Simulation summary

Compound	Symmetry	Case	Functional	Remark	low-field ordinary Hall constant at 295 K for a field applied along the a direction (positive if hole-like) [×10⁻¹⁰ m³/C]	Ordinary weak-field Hall coefficient at 295 K with the field along the c axis (negative for electron-like carriers) [×10⁻¹⁰ m³/C]	Ordinary R_H at 295 K (low-field limit, directional average, negative if electron-like) [×10⁻¹⁰ m³/C]
Mg₂Ga intermetallic	P-62c, #190	r2SCAN structure	r2SCAN with spin–orbit coupling + Boltzmann transport with a constant mean free path	the same calculation in r2SCAN missed its lab check	0.122	2.16	0.801